First-principles data

Crystal & Symmetry & Case & Method & Result \\
\hline
AgPbOBr & P4/nmm & at 1 GPa & HSE06 & calculated direct gap E$_{g}$,dir 1.221 eV \\
TiCu2 & Cmcm & +0.75% uniaxial strain along [001] & HSE06 & cell volume per atom 13.3 Å³ per atom \\
HfZrTi$_{2}$Fe$_{2}$Ru$_{2}$ & P-4m2 & - & r²SCAN & DOS within ~0.2 eV of E$_{F}$ 0.226 states/eV per atom; Hill-averaged shear modulus G$_{H}$ 96.87 GPa; Hill Young's modulus E$_{H}$ 249.8 GPa; elastic constant C$_{11}$ 319.6 GPa; elastic constant C$_{12}$ 168.8 GPa; elastic constant C$_{13}$ 104.6 GPa \\
Ta$_{3}$Co$_{4}$Ge$_{2}$Si$_{2}$ & Immm & on the lattice of Zr3Co4Ge2Si2 & r²SCAN & average nearest-neighbor distance ⟨d$_{NN}$⟩ 2.456 angstrom; d$_{avg}$ (Ta site to first-shell neighbours) 2.774 angstrom \\
dibromogermane (GeH$_{2}$Br$_{2}$) & C2/c & - & r2SCAN+D3(BJ)-ATM & calculated band gap 4.49 eV \\
yttrium manganese carbide (YMn2C2) & I4/mmm & spins antiparallel between neighbouring (110) planes & PBEsol & crystallographic density D$_{x}$ 6.541 g/cm3; average nearest-neighbor distance ⟨d$_{NN}$⟩ 2.119 angstrom \\
Na2MnF6 & P-31m & spins ferromagnetic & PBEsol & heat of formation -2.60 eV/atom \\
SnSi6CGe6 & Cm & - & r²SCAN & a 16.72 angstrom; b-axis lattice constant 3.848 angstrom; unit-cell edge length c 9.474 angstrom; crystallographic density D$_{x}$ 4.320 g/cm3; average nearest-neighbor distance ⟨d$_{NN}$⟩ 2.282 angstrom; β (conventional cell) 112.0 deg \\